Compound & Symmetry & Theory & Result \\
\hline
BeCN2H(NH2) & Cc & DFT-PBE & density 1.11 g/cm³; cohesive energy 4.67 eV/atom \\
Ca$_2$AlAsS$_2$ & R3m, No. 160 & DFT (r2SCAN) & density 2.94 g/cm³; energy above competing phases 51 meV/atom; cohesive energy 4.55 eV/atom \\